DFT results

## Sc2SnO2 (space group I4/mmm)
r2SCAN+rVV10 results
volumetric mass density: 4.73 g/cc
signed distance to the hull of all other phases (positive above): 87 meV per atom
cohesive energy: 6.24 eV/atom
DOS at E_F: 0.17 per eV per atom

## Ba12SrAu7 (space group R-3)
DFT (r2SCAN) results
volumetric mass density: 5.43 g/cc
signed distance to the hull of all other phases (positive above): 15 meV per atom
cohesive energy: 3.08 eV/atom
DOS at E_F: 0.75 per eV per atom

## MgHf4N5 (space group C2/m)
DFT (r2SCAN) results
volumetric mass density: 11.83 g/cc
signed distance to the hull of all other phases (positive above): 33 meV per atom
cohesive energy: 6.97 eV/atom
DOS at E_F: 0.22 per eV per atom

## Ti4MoC5 (space group R-3m)
DFT (r2SCAN) results
volumetric mass density: 5.68 g/cc
signed distance to the hull of all other phases (positive above): 48 meV per atom
cohesive energy: 7.04 eV/atom
DOS at E_F: 0.21 per eV per atom

## La3Ta2N6 (space group I4/mmm)
DFT (r2SCAN) results
volumetric mass density: 8.57 g/cc
signed distance to the hull of all other phases (positive above): -150 meV per atom
cohesive energy: 6.77 eV/atom
DOS at E_F: 0.16 per eV per atom

## YGeO (space group P21/m)
DFT (r2SCAN) results
volumetric mass density: 5.37 g/cc
cohesive energy: 5.91 eV/atom
DOS at E_F: 0.212 per eV per atom

## Ca16Zr15RuO48 (space group P-1)
r2SCAN0 results
volumetric mass density: 4.73 g/cc
signed distance to the hull of all other phases (positive above): 1 meV per atom

## Co5Ga6 (space group Immm)
DFT (r2SCAN) results
volumetric mass density: 8.68 g/cc
signed distance to the hull of all other phases (positive above): 11 meV per atom
cohesive energy: 3.88 eV/atom
DOS at E_F: 0.40 per eV per atom